NbMoN [#156], tin atom occupying a niobium lattice site (Sn_Nb), 1 in 9 | SevenNet-l3i5 (machine-learned potential) | ΔE_sub: 1.18 eV
Sn3PtSSe7 [P1], Te substituting for Se (site 7 of 7), 1 in 14 | DFT-LDA (remark: doubtful: it includes the strain energy of another functional's geometry) | ΔE_sub: 0.64 eV
BaCu2O2 [#141], cesium atom occupying a barium lattice site (Cs_Ba), 1 in 6 | HSE | ΔE_sub: 3.29 eV
BaPdGa6 [#123], lithium atom occupying a palladium lattice site (Li_Pd), 1 in 4 | rev-vdW-DF2 (remark: doubtful: it includes the strain energy of another functional's geometry) | ΔE_sub: 1.17 eV
Sn4Ge9Si3 [#1], gallium atom occupying a germanium lattice site (Ga_Ge) (site 7 of 9), 1 in 18 | N12 | ΔE_sub: 0.10 eV
chalcopyrite ZnSnAs2 [I-42d], Ti substituting for Sn, 1 in 8 | MACE-MPA-0 (machine-learned potential) | ΔE_sub: -0.09 eV
Mg4Au5Cu [P4/mmm], Li substituting for Mg (8-fold site), 1 in 16 | MS-PBEl (remark: doubtful: it includes the strain energy of another functional's geometry) | ΔE_sub: 0.20 eV
Co7Ge3Si [#156], nickel atom occupying a cobalt lattice site (Ni_Co) (next to 6 Co, 2 Ge and 3 Si), 1 in 21 | GGA-PBEsol | ΔE_sub: -0.19 eV
BaTeS3 [Pnma], Sr substituting for Ba, 1 in 8 | r2SCAN+rVV10+SOC (remark: doubtful: it includes the strain energy of another functional's geometry) | ΔE_sub: 0.50 eV
Ba2AuO2Br [R-3m], S substituting for Br, 1 in 4 | r²SCAN | ΔE_sub: 2.60 eV
InN (indium nitride), cobalt atom occupying an indium lattice site (Co_In), 1 in 18 | r²SCAN | ΔE_sub: 1.86 eV
Hf2NbPd9 [#123], zirconium atom occupying a hafnium lattice site (Zr_Hf), 1 in 4 | r²SCAN | ΔE_sub: 0.16 eV
ScIn3Al4N8 [#156], gallium atom occupying an indium lattice site (Ga_In) (site 3 of 3), 1 in 9 | MS-B86bl (remark: doubtful: it includes the strain energy of another functional's geometry) | ΔE_sub: -1.65 eV
GdCu2O4 [#88], bromine atom occupying an oxygen lattice site (Br_O), 1 in 16 | SevenNet-0 (machine-learned potential) | ΔE_sub: 2.52 eV
BaCaRh2Ge2 [P4mm], As substituting for Ge (site 2 of 2), 1 in 8 | HSE | ΔE_sub: -0.50 eV
MoNi5 [#65], palladium atom occupying a nickel lattice site (Pd_Ni) (site 3 of 3), 1 in 30 | r2SCAN+rVV10 (remark: doubtful: it includes the strain energy of another functional's geometry) | ΔE_sub: 0.14 eV